Relaxed structures from a DFT study of Si on Ga's site near the interface of Si3N4 on the polar faces of GaN

They can include metastable forms and reference structures, such as a clean host or a free molecule. Learned potentials proposed many of the starting structures, and made any amorphous part.

A periodic cell (Ga74H21N146Si51, charge -1), relaxed in HSE06:
292
Lattice="11.4786 0 0 -0.4415 11.4701 0 -0.2932 -0.2245 23.9293" pbc="T T T"
H 7.219 10.415 0.035
N 10.108 1.224 0.407
N 0.044 6.618 0.533
N 3.352 2.628 0.747
N 9.175 4.424 0.67
N 6.267 5.145 0.723
N 0.641 3.517 0.785
N 10.53 9.627 0.8
N 4.276 11.106 0.783
N 1.631 0.338 0.858
N 6.881 2.114 0.946
N 5.285 8.112 0.918
N 2.188 8.778 0.862
N 3.118 5.653 0.998
N 8.351 7.44 0.952
N 7.389 10.484 1.026
Ga 8.698 2.534 1.245
Ga 0.424 1.692 1.297
Ga 9.234 10.992 1.31
Ga 3.301 0.878 1.446
Ga 10.972 4.831 1.391
Ga 4.849 6.278 1.444
Ga 1.806 6.926 1.367
Ga 10.178 7.839 1.368
Ga 0.837 10.112 1.412
Ga 6.488 0.37 1.478
Ga 7.927 5.638 1.453
Ga 3.924 9.348 1.504
Ga 5.667 3.435 1.631
Ga 7.021 8.677 1.565
Si 3.369 4.088 1.656
N 0.417 1.732 3.316
N 8.866 2.503 3.28
N 2.703 3.985 3.334
N 11.019 4.832 3.328
N 10.163 7.848 3.331
N 9.263 10.941 3.303
N 6.573 0.203 3.437
N 3.525 0.955 3.407
N 7.943 5.572 3.39
N 4.893 6.343 3.425
N 1.748 7.062 3.358
N 3.947 9.37 3.428
N 0.859 10.103 3.389
N 7.053 8.631 3.476
N 5.812 3.265 3.618
Ga 0.888 3.509 3.897
Ga 1.729 0.449 3.973
Ga 10.162 1.244 3.978
Ga 7.12 1.976 4.022
Ga 9.267 4.269 3.979
Ga 3.101 5.808 3.985
Ga -0.003 6.587 4.015
Ga 8.403 7.35 4.023
Ga 2.166 8.843 4.026
Ga 10.569 9.65 3.985
Ga 7.501 10.44 4.015
Ga 4.017 2.716 4.072
Ga 6.187 5.067 4.091
Ga 5.282 8.109 4.075
Ga 4.383 11.163 4.067
N 0.876 3.513 5.903
N 9.264 4.273 5.943
N 10.569 9.647 5.949
N 1.737 0.451 5.96
N 10.149 1.223 5.958
N 7.08 1.962 6.002
N 3.95 2.736 6.016
N 6.174 5.059 6.028
N 3.073 5.799 5.952
N -0.021 6.58 5.967
N 8.39 7.35 5.972
N 5.271 8.106 6.013
N 2.173 8.866 5.98
N 7.501 10.412 5.976
N 4.386 11.158 6.018
Ga 6.605 0.196 6.623
Ga 3.487 0.959 6.633
Ga 0.436 1.739 6.598
Ga 8.827 2.489 6.605
Ga 5.737 3.242 6.589
Ga 2.622 4.019 6.599
Ga 11.039 4.776 6.569
Ga 7.948 5.559 6.586
Ga 4.828 6.31 6.619
Ga 1.755 7.077 6.594
Ga 10.149 7.877 6.604
Ga 7.051 8.627 6.588
Ga 3.933 9.373 6.621
Ga 0.851 10.149 6.616
Ga 9.261 10.916 6.614
N 11.033 4.784 8.535
N 7.924 5.565 8.524
N 1.75 7.083 8.54
N 7.031 8.625 8.536
N 6.58 0.184 8.587
N 3.481 0.962 8.59
N 0.428 1.728 8.587
N 8.803 2.495 8.56
N 5.705 3.235 8.554
N 2.612 4.018 8.562
N 4.818 6.29 8.566
N 10.144 7.901 8.559
N 3.922 9.354 8.564
N 0.85 10.145 8.594
N 9.249 10.907 8.582
Ga 9.249 4.298 9.133
Ga -0.022 6.593 9.137
Ga 8.37 7.355 9.13
Ga 5.265 8.082 9.15
Ga 10.129 1.224 9.196
Ga 7.029 1.975 9.189
Ga 3.934 2.749 9.214
Ga 0.868 3.511 9.237
Ga 6.164 5.014 9.157
Ga 3.043 5.797 9.205
Ga 2.163 8.855 9.223
Ga 7.478 10.393 9.2
Ga 4.349 11.136 9.187
Ga 1.738 0.44 9.278
Ga 10.58 9.676 9.285
N 8.364 7.376 11.045
N 10.089 1.235 11.14
N 9.225 4.335 11.058
N 6.164 4.979 11.112
N -0.042 6.628 11.061
N 5.264 8.042 11.087
N 4.299 11.085 11.123
N 7.015 1.956 11.162
N 3.919 2.754 11.174
N 0.85 3.523 11.236
N 3.023 5.799 11.151
N 2.163 8.826 11.183
N 7.451 10.388 11.172
N 1.74 0.422 11.262
N 10.575 9.736 11.323
Ga 6.497 0.153 11.723
Ga 8.797 2.557 11.694
Ga 10.983 4.861 11.658
Ga 7.894 5.618 11.712
Ga 4.818 6.242 11.707
Ga 10.109 7.892 11.738
Ga 7.014 8.581 11.712
Ga 0.377 1.707 11.847
Ga 5.689 3.213 11.776
Ga 1.689 7.046 11.821
Ga 3.946 9.274 11.754
Ga 3.511 0.959 11.859
Ga 2.623 4.047 11.921
Ga 9.149 10.995 11.869
Ga 0.948 10.101 12.008
H 3.758 1.114 13.446
H 0.235 1.513 13.389
N 8.949 2.94 13.546
N 6.109 0.002 13.554
N 10.798 5.189 13.589
N 8.087 5.764 13.629
N 5.018 6.08 13.604
N 9.99 7.807 13.634
N 6.976 8.262 13.599
N 1.391 7.125 13.742
N 4.053 8.663 13.745
N 2.943 4.272 13.801
N 9.021 -0.009 13.944
N 5.575 3.121 13.877
H -0.017 4.527 14.018
N 1.567 9.807 13.961
H 6.541 3.376 14.106
Si 9.155 4.561 14.074
H 4.261 9.594 14.134
Si 8.394 7.403 14.152
Si 5.488 7.591 14.196
Si -0.227 6.826 14.269
Si 4.545 4.633 14.363
H 0.45 2.641 14.464
Si 2.376 8.328 14.484
H 9.319 10.97 14.497
Si 5.601 1.327 14.584
Si 6.956 11.174 14.631
Si 8.835 1.708 14.71
N 0.547 3.387 15.154
N 7.257 1.369 15.289
Si 2.167 3.904 15.27
Si 0.889 10.584 15.255
N 1.515 0.789 15.509
N 9.193 4.306 15.737
N 10.665 10.633 15.667
N 3.357 2.733 15.84
N 4.649 0.457 15.897
N 10.1 1.824 15.898
N 5.674 7.637 15.905
N 8.448 7.846 15.856
N 6.574 10.165 15.931
N -0.412 6.77 16.014
N 4.685 4.823 16.091
Si 10.605 3.446 16.167
N 2.789 8.027 16.17
Si -0.107 0.788 16.281
Si 3.015 1.171 16.275
H 9.032 5.088 16.355
N 1.926 5.245 16.401
Si 7.016 8.575 16.441
Si 9.782 7.564 16.898
Si 4.359 7.916 16.905
N 1.268 10.008 16.892
Si 5.25 10.856 16.92
Si 4.513 3.332 16.986
H 6.389 2.036 17.08
Si 3.421 5.386 17.203
Si 0.465 5.733 17.157
Si -0.385 10.181 17.293
N 4.22 9.567 17.519
N 11.038 4.205 17.605
Si 2.488 9.145 17.601
N 5.662 2.345 17.726
H 6.771 6.049 17.838
N 2.592 1.348 17.918
N 10.28 8.896 17.927
N -0.172 0.296 17.992
N 9.362 6.416 18.084
N 4.04 6.687 18.102
N 6.8 0.108 18.179
N 3.474 3.995 18.193
N 7.04 8.749 18.153
H 2.081 0.595 18.352
H 8.692 2.134 18.602
N 0.564 6.729 18.586
Si 7.888 5.981 18.794
Si 2.649 2.727 18.931
Si 7.318 10.341 18.877
Si 10.01 3.875 19.035
N 9.597 2.192 19.056
Si 5.856 1.265 19.164
N 8.3 4.408 19.318
N 2.073 8.828 19.326
Si 10.303 0.67 19.389
Si 10.527 6.498 19.375
N 8.931 10.651 19.46
Si 10.066 9.283 19.625
Si 6.453 8.108 19.723
Si 4.237 6.25 19.829
N 1.24 3.023 19.895
Si 1.566 7.246 19.936
N 4.925 -0.07 19.955
N 3.762 2.296 20.14
N 10.875 4.96 20.064
N 5.375 4.869 20.178
N 7.457 6.846 20.244
N 2.524 5.841 20.259
N 9.85 7.763 20.307
N 4.848 7.906 20.273
N 6.584 9.739 20.312
N 6.353 2.455 20.384
Si 7.058 4.031 20.429
N 2.083 0.305 20.455
Si 1.069 4.629 20.6
N -0.073 9.874 20.577
Si 1.671 10.053 20.561
Si 3.707 0.723 20.799
Si 4.85 3.341 20.816
Si 4.727 9.732 20.803
Si 1.046 1.588 20.976
N 10.917 0.917 21.08
H -0.431 10.699 21.075
N 0.657 7.346 21.534
Si 8.652 7.363 21.47
H 0.115 8.207 21.488
N 3.086 9.882 21.659
Si 7.203 10.082 21.914
N 8.303 0.272 22.099
N 7.321 4.307 22.149
H 7.481 0.864 22.238
N 0.724 4.808 22.303
N 8.149 8.738 22.309
N 1.561 2.281 22.435
N 10.027 3.021 22.447
N 9.51 6.028 22.362
N 5.472 10.146 22.395
N 3.981 0.93 22.473
Si 9.735 1.262 22.479
N 4.467 3.61 22.471
H 5.391 6.091 22.499
Si -0.199 6.217 22.641
Si 8.925 4.383 22.824
Si 5.765 4.732 22.948
Si 3.267 2.389 23.028
Si 0.314 3.326 23.04
Si 3.998 10.836 22.961
H 10.197 9.389 23.711
H 5.037 7.929 23.83
H 1.941 8.581 23.772
H 8.009 7.361 23.871

A periodic cell (Ga74H21N146Si51, charge -1), relaxed in HSE06:
292
Lattice="11.4786 0 0 -0.4415 11.4701 0 -0.2932 -0.2245 23.9293" pbc="T T T"
H 7.214 10.279 0.013
N 10.183 1.228 0.424
N 0.037 6.62 0.512
N 9.197 4.401 0.675
N 1.69 0.401 0.82
N 6.963 1.958 0.791
N 6.134 4.967 0.759
N 2.17 8.798 0.819
N 10.531 9.62 0.773
N 4.29 11.081 0.774
N 3.714 2.816 0.858
N 0.911 3.608 0.862
N 8.292 7.349 0.91
N 5.227 8.028 0.881
N 3.011 5.605 0.985
N 7.398 10.383 0.999
Ga 8.726 2.481 1.259
Ga 10.125 7.828 1.348
Ga 9.222 10.959 1.317
Ga 0.409 1.643 1.357
Ga 5.69 3.173 1.425
Ga 10.959 4.877 1.42
Ga 4.748 6.211 1.43
Ga 1.757 6.985 1.376
Ga 0.835 10.148 1.38
Ga 6.525 0.262 1.459
Ga 3.356 0.881 1.456
Si 2.57 4.053 1.485
Ga 7.858 5.555 1.462
Ga 3.906 9.32 1.488
Ga 6.975 8.592 1.555
N 0.347 1.716 3.32
N 8.778 2.494 3.268
N 2.551 3.96 3.252
N 10.962 4.811 3.333
N 1.685 7.063 3.34
N 10.097 7.829 3.306
N 0.808 10.1 3.349
N 9.208 10.919 3.292
N 6.523 0.183 3.402
N 3.465 0.93 3.391
N 5.638 3.248 3.366
N 7.866 5.539 3.376
N 4.798 6.292 3.378
N 3.899 9.346 3.402
N 6.984 8.594 3.455
Ga 1.671 0.424 3.991
Ga 10.073 1.219 3.986
Ga 7.006 1.979 3.974
Ga 3.897 2.704 4.016
Ga 0.776 3.479 3.983
Ga 9.199 4.251 3.99
Ga 6.101 5.016 4.03
Ga 3.011 5.784 3.969
Ga -0.067 6.584 4.018
Ga 8.342 7.325 4.022
Ga 2.114 8.843 4.022
Ga 10.519 9.63 3.979
Ga 7.448 10.41 4.013
Ga 5.217 8.067 4.06
Ga 4.338 11.137 4.057
N 6.995 1.973 5.94
N 0.815 3.494 5.931
N 9.21 4.262 5.94
N 3.012 5.773 5.923
N 10.524 9.631 5.939
N 1.683 0.439 5.957
N 10.087 1.21 5.951
N 3.888 2.733 5.956
N 6.108 5.019 5.965
N -0.071 6.566 5.959
N 8.334 7.33 5.961
N 5.216 8.078 5.991
N 2.126 8.854 5.967
N 7.445 10.397 5.964
N 4.334 11.144 5.998
Ga 6.552 0.193 6.607
Ga 3.438 0.95 6.621
Ga 0.373 1.714 6.62
Ga 8.757 2.478 6.588
Ga 5.664 3.231 6.595
Ga 2.568 4.005 6.609
Ga 10.977 4.772 6.588
Ga 7.88 5.54 6.573
Ga 4.774 6.283 6.599
Ga 1.705 7.065 6.589
Ga 10.096 7.862 6.603
Ga 6.996 8.609 6.583
Ga 3.886 9.356 6.616
Ga 0.803 10.133 6.625
Ga 9.21 10.897 6.611
N 8.752 2.487 8.545
N 5.656 3.228 8.548
N 10.99 4.778 8.545
N 7.872 5.555 8.512
N 4.778 6.279 8.548
N 1.714 7.074 8.534
N 6.989 8.616 8.529
N 6.54 0.183 8.571
N 3.442 0.958 8.579
N 0.385 1.719 8.598
N 2.572 4.008 8.564
N 10.103 7.891 8.555
N 3.886 9.347 8.558
N 0.815 10.139 8.598
N 9.209 10.899 8.577
Ga 9.201 4.29 9.129
Ga -0.059 6.59 9.138
Ga 8.329 7.345 9.125
Ga 5.229 8.071 9.144
Ga 10.082 1.218 9.195
Ga 6.987 1.969 9.189
Ga 3.891 2.739 9.223
Ga 0.827 3.502 9.245
Ga 6.12 5.008 9.159
Ga 3.008 5.789 9.204
Ga 2.128 8.847 9.222
Ga 7.438 10.387 9.191
Ga 4.314 11.132 9.181
Ga 1.702 0.434 9.285
Ga 10.542 9.667 9.282
N 8.342 7.369 11.044
N 10.063 1.237 11.142
N 9.197 4.333 11.059
N 6.138 4.977 11.115
N -0.061 6.627 11.063
N 5.245 8.037 11.086
N 4.276 11.083 11.123
N 6.99 1.954 11.164
N 3.894 2.75 11.182
N 0.828 3.523 11.246
N 3.003 5.795 11.153
N 2.144 8.823 11.185
N 7.428 10.386 11.167
N 1.721 0.423 11.279
N 10.556 9.734 11.324
Ga 6.476 0.148 11.717
Ga 8.772 2.557 11.699
Ga 10.959 4.86 11.65
Ga 7.869 5.615 11.715
Ga 4.796 6.243 11.709
Ga 10.089 7.891 11.73
Ga 6.997 8.579 11.707
Ga 3.928 9.271 11.747
Ga 5.666 3.212 11.774
Ga 1.672 7.045 11.819
Ga 3.494 0.957 11.867
Ga 0.35 1.707 11.851
Ga 2.602 4.046 11.925
Ga 9.131 10.99 11.858
Ga 0.926 10.098 12.004
H 0.204 1.538 13.4
H 3.803 1.132 13.464
N 6.106 0.001 13.556
N 8.941 2.948 13.556
N 10.795 5.194 13.591
N 8.082 5.768 13.637
N 5.015 6.089 13.609
N 9.991 7.808 13.633
N 6.979 8.269 13.602
N 1.396 7.127 13.749
N 2.949 4.273 13.808
N 4.057 8.664 13.753
N 5.573 3.128 13.88
N 9.016 0.007 13.96
H -0.015 4.533 14.008
N 1.577 9.809 13.971
H 6.543 3.376 14.099
Si 9.153 4.568 14.079
Si 8.397 7.407 14.149
H 4.264 9.601 14.127
Si 5.493 7.597 14.197
Si -0.223 6.832 14.263
Si 4.553 4.638 14.361
H 0.454 2.663 14.462
Si 2.383 8.332 14.486
H 9.316 10.979 14.496
Si 5.583 1.33 14.568
Si 6.954 11.188 14.63
Si 8.829 1.716 14.72
N 0.559 3.396 15.167
N 7.244 1.379 15.29
Si 2.179 3.91 15.277
Si 0.907 10.597 15.256
N 1.53 0.805 15.511
N 9.207 4.325 15.748
N 10.683 10.649 15.675
N 4.654 0.461 15.909
N 10.101 1.839 15.912
N 3.368 2.742 15.857
N 5.693 7.645 15.91
N 8.467 7.856 15.859
N 6.586 10.175 15.933
N -0.391 6.786 16.015
N 4.705 4.83 16.094
Si 10.615 3.461 16.172
N 2.805 8.039 16.181
Si -0.094 0.808 16.271
Si 3.026 1.178 16.284
H 9.053 5.118 16.354
N 1.953 5.252 16.413
Si 7.036 8.588 16.436
Si 9.807 7.585 16.894
Si 4.379 7.93 16.904
N 1.294 10.035 16.901
Si 5.27 10.868 16.917
Si 4.537 3.34 16.984
H 6.402 2.037 17.054
Si 3.45 5.394 17.208
Si 0.493 5.754 17.152
Si -0.359 10.204 17.294
N 4.248 9.579 17.529
N 11.068 4.221 17.611
Si 2.515 9.167 17.596
N 5.69 2.352 17.718
H 6.813 6.056 17.841
N 2.6 1.357 17.932
N 10.307 8.919 17.932
N -0.141 0.321 17.993
N 9.403 6.439 18.091
N 4.07 6.699 18.105
N 6.842 0.122 18.174
N 3.511 4.005 18.21
N 7.084 8.771 18.153
H 2.057 0.616 18.346
H 8.747 2.155 18.639
N 0.606 6.751 18.584
Si 7.932 6.002 18.797
Si 2.683 2.732 18.939
Si 7.368 10.365 18.873
Si 10.063 3.899 19.044
N 9.646 2.218 19.105
Si 5.908 1.282 19.15
N 8.357 4.436 19.337
N 2.115 8.853 19.33
Si 10.366 0.696 19.403
Si 10.572 6.522 19.373
N 8.978 10.681 19.486
Si 10.11 9.307 19.629
Si 6.504 8.133 19.72
Si 4.282 6.286 19.823
N 1.301 3.042 19.95
Si 1.608 7.273 19.927
N 4.983 -0.046 19.965
N 3.806 2.304 20.142
N 10.933 4.985 20.073
N 5.431 4.911 20.185
N 7.5 6.867 20.247
N 2.57 5.869 20.265
N 9.899 7.785 20.312
N 4.898 7.933 20.273
N 6.64 9.765 20.313
N 6.396 2.49 20.359
Si 7.115 4.052 20.435
N 2.145 0.329 20.505
Si 1.131 4.666 20.6
N -0.023 9.902 20.574
Si 1.722 10.074 20.567
Si 3.774 0.742 20.82
Si 4.898 3.372 20.759
Si 4.789 9.758 20.799
Si 1.128 1.614 21.029
N 10.994 0.952 21.106
H -0.38 10.714 21.088
N 0.703 7.371 21.532
Si 8.695 7.383 21.464
H 0.16 8.232 21.487
N 3.146 9.908 21.658
Si 7.27 10.111 21.911
N 8.382 0.294 22.143
N 7.381 4.295 22.17
N 0.796 4.846 22.311
N 9.55 6.033 22.346
N 8.201 8.755 22.306
N 4.521 3.637 22.421
N 5.533 10.167 22.395
H 7.588 0.835 22.501
N 4.06 0.955 22.506
Si 9.842 1.249 22.508
N 1.676 2.314 22.515
N 10.172 3.044 22.551
H 5.511 6.105 22.565
Si -0.163 6.244 22.627
Si 8.99 4.401 22.838
Si 5.807 4.708 22.941
Si 3.4 2.433 23.039
Si 0.413 3.372 23.045
Si 4.052 10.835 22.96
H 1.927 8.583 23.728
H 10.166 9.384 23.683
H 7.947 7.279 23.831
H 4.98 7.858 23.793

A periodic cell (Ga74H21N146Si51, net moment 1 μB), relaxed in HSE06:
292
Lattice="11.4786 0 0 -0.4415 11.4701 0 -0.2932 -0.2245 23.9293" pbc="T T T"
H 7.223 10.286 0.018
N 10.183 1.236 0.44
N 0.04 6.619 0.527
N 9.205 4.401 0.685
N 1.693 0.405 0.829
N 6.972 1.962 0.804
N 6.14 4.972 0.763
N 2.176 8.801 0.823
N 10.538 9.623 0.776
N 4.297 11.085 0.78
N 3.724 2.817 0.865
N 0.917 3.609 0.871
N 8.3 7.35 0.916
N 5.234 8.033 0.886
N 3.016 5.607 0.995
N 7.406 10.387 1.004
Ga 8.733 2.489 1.26
Ga 10.13 7.832 1.349
Ga 9.229 10.96 1.317
Ga 0.417 1.649 1.362
Ga 5.696 3.18 1.425
Ga 10.968 4.877 1.422
Ga 4.755 6.215 1.429
Ga 1.764 6.988 1.379
Ga 0.843 10.151 1.381
Ga 6.53 0.263 1.458
Ga 3.363 0.885 1.455
Si 2.578 4.054 1.491
Ga 7.862 5.557 1.464
Ga 3.913 9.324 1.49
Ga 6.984 8.595 1.555
N 0.354 1.72 3.325
N 8.789 2.494 3.268
N 2.559 3.962 3.259
N 10.97 4.814 3.334
N 1.692 7.066 3.343
N 10.104 7.831 3.308
N 9.216 10.922 3.293
N 6.53 0.184 3.403
N 3.472 0.932 3.393
N 5.646 3.252 3.368
N 7.873 5.54 3.379
N 4.806 6.295 3.379
N 3.906 9.348 3.405
N 0.815 10.102 3.35
N 6.993 8.596 3.456
Ga 1.678 0.426 3.99
Ga 10.082 1.22 3.989
Ga 7.012 1.981 3.97
Ga 3.905 2.706 4.017
Ga 0.785 3.483 3.984
Ga 9.206 4.254 3.988
Ga 6.107 5.019 4.03
Ga 3.02 5.788 3.969
Ga -0.06 6.588 4.02
Ga 8.349 7.326 4.022
Ga 2.121 8.846 4.023
Ga 10.527 9.633 3.978
Ga 7.454 10.411 4.012
Ga 5.224 8.07 4.06
Ga 4.345 11.139 4.058
N 7.002 1.976 5.935
N 0.82 3.498 5.93
N 9.216 4.263 5.936
N 3.018 5.776 5.922
N 10.529 9.634 5.936
N 1.688 0.441 5.955
N 10.093 1.212 5.951
N 3.893 2.735 5.956
N 6.114 5.021 5.963
N -0.066 6.569 5.96
N 8.341 7.332 5.96
N 5.223 8.08 5.99
N 2.131 8.857 5.966
N 7.451 10.4 5.961
N 4.34 11.147 5.997
Ga 6.559 0.195 6.605
Ga 3.444 0.952 6.621
Ga 0.379 1.717 6.62
Ga 8.762 2.48 6.589
Ga 5.67 3.233 6.593
Ga 2.575 4.007 6.609
Ga 10.982 4.774 6.589
Ga 7.886 5.542 6.572
Ga 4.78 6.285 6.599
Ga 1.712 7.068 6.591
Ga 10.101 7.866 6.604
Ga 7.002 8.612 6.583
Ga 3.893 9.358 6.616
Ga 0.808 10.135 6.624
Ga 9.215 10.899 6.612
N 8.758 2.488 8.541
N 5.663 3.228 8.543
N 10.996 4.78 8.541
N 7.879 5.556 8.507
N 4.785 6.279 8.545
N 1.72 7.076 8.532
N 6.995 8.617 8.526
N 6.547 0.185 8.565
N 3.447 0.959 8.575
N 0.39 1.721 8.593
N 2.578 4.009 8.56
N 10.109 7.893 8.553
N 3.892 9.348 8.554
N 0.819 10.139 8.593
N 9.215 10.9 8.574
Ga 9.207 4.291 9.13
Ga -0.052 6.591 9.139
Ga 8.335 7.346 9.126
Ga 5.234 8.072 9.144
Ga 10.088 1.22 9.195
Ga 6.992 1.971 9.19
Ga 3.898 2.74 9.222
Ga 0.834 3.504 9.245
Ga 6.127 5.009 9.16
Ga 3.014 5.791 9.205
Ga 2.134 8.848 9.223
Ga 7.444 10.389 9.192
Ga 4.32 11.133 9.181
Ga 1.708 0.434 9.282
Ga 10.547 9.669 9.285
N 8.347 7.37 11.041
N 10.067 1.238 11.138
N 9.203 4.335 11.056
N 6.144 4.977 11.112
N -0.055 6.628 11.061
N 5.249 8.038 11.082
N 4.282 11.084 11.119
N 6.995 1.956 11.16
N 3.899 2.751 11.177
N 0.834 3.524 11.241
N 3.009 5.796 11.151
N 2.148 8.825 11.182
N 7.432 10.388 11.165
N 1.722 0.422 11.266
N 10.558 9.735 11.321
Ga 6.48 0.151 11.72
Ga 8.777 2.559 11.7
Ga 10.965 4.862 11.654
Ga 7.875 5.616 11.717
Ga 4.802 6.244 11.711
Ga 10.094 7.891 11.733
Ga 7.002 8.58 11.708
Ga 3.933 9.272 11.749
Ga 0.356 1.707 11.849
Ga 5.67 3.211 11.776
Ga 1.677 7.046 11.821
Ga 3.494 0.956 11.865
Ga 2.609 4.047 11.927
Ga 9.133 10.994 11.861
Ga 0.931 10.099 12.006
H 0.216 1.528 13.396
H 3.763 1.116 13.452
N 6.113 0.009 13.557
N 8.95 2.949 13.554
N 10.802 5.195 13.591
N 8.089 5.769 13.635
N 5.022 6.09 13.609
N 9.997 7.81 13.633
N 6.986 8.271 13.601
N 1.402 7.129 13.746
N 4.062 8.669 13.748
N 2.955 4.274 13.808
N 9.028 0.003 13.95
N 5.58 3.126 13.879
H -0.009 4.534 14.011
N 1.575 9.813 13.967
H 6.551 3.378 14.095
Si 9.16 4.569 14.08
H 4.27 9.604 14.126
Si 8.403 7.409 14.152
Si 5.499 7.599 14.198
Si -0.217 6.833 14.266
Si 4.559 4.639 14.364
H 0.463 2.661 14.469
Si 2.387 8.336 14.486
H 9.327 10.977 14.492
Si 5.609 1.336 14.584
Si 6.965 11.184 14.629
Si 8.844 1.716 14.719
N 0.565 3.399 15.168
N 7.263 1.377 15.293
Si 2.186 3.912 15.279
Si 0.91 10.6 15.258
N 1.537 0.807 15.517
N 9.214 4.326 15.748
N 10.687 10.652 15.679
N 4.666 0.468 15.911
N 10.111 1.841 15.913
N 3.376 2.745 15.86
N 5.699 7.648 15.911
N 8.473 7.856 15.861
N 6.595 10.176 15.934
N -0.384 6.787 16.017
N 4.711 4.832 16.097
Si 10.623 3.464 16.175
N 2.812 8.044 16.179
Si -0.086 0.81 16.279
Si 3.035 1.181 16.288
H 9.055 5.117 16.355
N 1.959 5.255 16.415
Si 7.043 8.589 16.44
Si 9.812 7.586 16.897
Si 4.385 7.933 16.905
N 1.299 10.034 16.901
Si 5.279 10.869 16.919
Si 4.544 3.342 16.99
H 6.414 2.043 17.066
Si 3.456 5.396 17.211
Si 0.5 5.755 17.156
Si -0.353 10.204 17.298
N 4.254 9.581 17.531
N 11.074 4.221 17.616
Si 2.521 9.169 17.599
N 5.697 2.355 17.726
N 2.61 1.358 17.937
H 6.816 6.058 17.85
N 10.312 8.919 17.937
N -0.134 0.321 18.002
N 9.408 6.439 18.095
N 4.075 6.702 18.108
N 6.85 0.122 18.179
N 3.516 4.007 18.216
N 7.09 8.771 18.157
H 2.061 0.618 18.346
H 8.756 2.154 18.65
N 0.612 6.752 18.59
Si 7.938 6.002 18.802
Si 2.688 2.734 18.945
Si 7.375 10.365 18.877
N 9.655 2.218 19.118
Si 10.071 3.899 19.05
Si 5.918 1.282 19.156
N 8.365 4.436 19.344
N 2.12 8.855 19.336
Si 10.372 0.693 19.411
Si 10.576 6.522 19.376
N 8.985 10.68 19.496
Si 10.117 9.306 19.634
Si 6.51 8.134 19.722
Si 4.286 6.288 19.826
Si 1.613 7.275 19.933
N 4.991 -0.044 19.974
N 1.305 3.042 19.959
N 10.939 4.987 20.082
N 3.806 2.309 20.154
N 5.437 4.914 20.195
N 2.574 5.871 20.272
N 7.506 6.868 20.253
N 9.907 7.784 20.319
N 4.904 7.935 20.278
N 6.647 9.764 20.319
N 6.401 2.49 20.367
Si 7.122 4.052 20.439
N 2.151 0.33 20.514
Si 1.137 4.669 20.604
N -0.016 9.901 20.582
Si 1.728 10.075 20.573
Si 3.781 0.745 20.825
Si 4.904 3.373 20.764
Si 4.796 9.757 20.804
Si 1.135 1.615 21.038
N 10.999 0.952 21.125
H -0.375 10.711 21.1
N 0.708 7.375 21.546
Si 8.701 7.385 21.467
H 0.163 8.235 21.496
N 3.153 9.908 21.667
Si 7.277 10.109 21.915
N 8.389 0.294 22.155
N 7.388 4.295 22.179
N 0.802 4.849 22.32
N 8.21 8.755 22.319
N 4.529 3.64 22.43
N 9.556 6.035 22.358
N 5.542 10.167 22.404
H 7.59 0.837 22.496
N 4.067 0.957 22.513
Si 9.842 1.256 22.51
N 1.683 2.314 22.526
N 10.178 3.046 22.564
H 5.519 6.114 22.573
Si -0.159 6.245 22.63
Si 8.996 4.404 22.843
Si 5.813 4.714 22.941
Si 3.409 2.436 23.042
Si 0.422 3.375 23.05
Si 4.059 10.837 22.961
H 1.933 8.584 23.732
H 10.167 9.383 23.687
H 7.957 7.279 23.837
H 4.988 7.864 23.798
